Computed values

Compound & System & Functional & Remark & Arrhenius parameter E_a of molecular desorption at 250 °C [eV] & log10 of the pre-exponential for desorption of the adsorbed molecule without reaction, in s⁻¹, at 250 °C & log10 of the molecular desorption rate constant in s⁻¹ at 250 °C & log10 of the molecular desorption rate constant in s⁻¹ at 350 °C & log10 of the molecular desorption rate constant in s⁻¹ at 450 °C \\
\hline
amorphous Ta2O5 with 4.7 OH per nm², carrying the product of O-H* + MoO2(acac)2 → O-MoO2(acac)* + Hacac & H2 adsorbed, 1.27 nm² cell & transition-state theory on r2SCAN+rVV10 & not checked against measurements; one patch of a glass that a learned potential made; the precursor's own reaction is doubtful; the reference surface relaxed to a lower form; the slab has a lower form & 0.02 & 13.3 & 13.0 & 13.0 & 13.1 \\